Calculated properties

| Compound | Symmetry | Method | Remark | Result | lab value |
|---|---|---|---|---|---|
| HfO2(−111) (baddeleyite type)–Co(0001) interface | - | r²SCAN+rVV10 with HSE06 band edges | - | electron barrier 2.06 eV | - |
| Ti2C(100) [Fd-3m]/NiSi(111) [Pnma] junction | - | r²SCAN+rVV10 | - | work of separation 3.47 J/m²; shortest distance across 1.87 Å; contact potential -0.687 eV | - |
| amorphous AlScO3 on GaN | - | dielectric-dependent PBE0 | a learned potential made the glass | theoretical insulator gap 6.53 eV | - |
| P63/mmc NbSe2(0001) on I4/mmm Pt2Si(101) | - | r²SCAN+rVV10 | - | work of separation 1.09 J/m²; shortest distance across 2.58 Å; contact potential 0.750 eV | - |
| zirconium titanium aluminum antimonide Zr6Ti4Al3Sb3 | P-62m | r²SCAN | - | formation energy -0.6 eV per atom | - |
| Zr-Ti-Cu-Bi compound Zr3Ti2CuBi3 | P6_3/mcm | r²SCAN+rVV10 | the magnetic order is undecided | net magnetic moment 0.0 μB per atom | - |
| Na3As(10-11) [P6_3/mmc]/RbBr(100) [Fm-3m] junction | - | r²SCAN+rVV10 | - | work of separation 0.318 J/m²; shortest distance across 2.92 Å; interface dipole 0.525 eV | - |
| HgCdTe2(100) [P-4m2] [zincblende (110)]/BaZnO2(10-10) [P3_121] junction | - | r²SCAN+rVV10 | - | work of separation 0.850 J/m²; shortest distance across 2.16 Å; interface dipole 0.448 eV | - |
| BiF3(101) [Pnma]/Ge(111) [Fd-3m] junction | - | r²SCAN+rVV10 | - | work of separation 0.839 J/m²; shortest distance across 1.90 Å; interface dipole -0.303 eV | - |
| hawleyite (cadmium sulfide) | - | r²SCAN | - | shear modulus 17 GPa; Young's modulus 47 GPa | CdS (P63mc): shear modulus = 15 GPa; CdS (hexagonal, P63mc): Young's modulus = 42 GPa (polycrystal, 293 K) |
| Sr0.5Pb0.5Hf0.5Sn0.5O3/LaAl0.25Lu0.75O3 heterojunction (substrate: Sr0.5Pb0.5Hf0.5Sn0.5O3(001)) | - | a dielectric-dependent hybrid with spin–orbit coupling | - | theoretical first layer's gap 4.53 eV; theoretical second layer's gap 6.37 eV | - |
| PtAl(100) [P2_13]/Au(111) [Fm-3m] junction | - | r²SCAN+rVV10 | - | work of separation 2.52 J/m²; shortest distance across 2.57 Å; contact potential -0.704 eV | - |
| amorphous B0.7Y0.3O1.5 on 4H-SiC | - | r²SCAN | a learned potential made the glass | insulator density 3.01 g/cm³; insulator's optical permittivity 2.67 | - |
| Al(111) [Fm-3m]/Ba3W2O9(01-12) [R-3c] junction | - | r²SCAN+rVV10 | - | shortest distance across 1.87 Å; interface dipole 1.42 eV | - |
| F-43m ZnS(110) on I4/mmm Bi2O2Se(103) | - | r²SCAN+rVV10 | - | work of separation 0.611 J/m²; shortest distance across 1.97 Å; interface dipole 0.744 eV | - |
| SrSi6N8(010) [Imm2]/MoTe2(0001) [P6_3/mmc] junction | - | r²SCAN+rVV10 | - | work of separation 0.330 J/m²; shortest distance across 3.26 Å; interface dipole 0.351 eV | - |
| calcium iodide (CaI2) | P-3m1 | DD-r²SCANH with spin-orbit coupling | - | theoretical band gap 5.4 eV | band gap = 6.0 eV |
| hafnium tantalum carbide HfTa3C4 | Pm-3m | r²SCAN | - | net magnetic moment 0.0 μB per atom | - |
| BaSe(100) [Fm-3m]/RbSmO2(10-14) [R-3m] junction | - | r²SCAN+rVV10 | - | work of separation 0.464 J/m²; shortest distance across 2.60 Å; interface dipole 0.804 eV | - |
| TiSi2(001) [Fddd]/Sr2PdO3(001) [Immm] junction | - | r²SCAN+rVV10 | - | shortest distance across 1.79 Å; interface dipole 1.37 eV | - |
| Fm-3m YSe(100) on Pmmn Cu3Al(001) | - | r²SCAN+rVV10 | - | work of separation 1.94 J/m²; shortest distance across 2.55 Å; contact potential -2.17 eV | - |
| amorphous Al0.7In0.3O1.5 on GaN | - | r²SCAN | a learned potential made the glass | insulator density 4.17 g/cm³; insulator's optical permittivity 3.09 | - |
| bilayer with PbO on top of HgI2 | - | r²SCAN+rVV10 with HSE06 band edges | - | electron barrier from the lower sheet into the upper 1.90 eV | - |
| Ar(100) [Fm-3m]/Si3N4(10-10) [P6_3/m] junction, fit 2 | - | r²SCAN+rVV10 with HSE06 band edges | - | valence offset (film less substrate) -3.63 eV; conduction offset (film less substrate) 0.989 eV | - |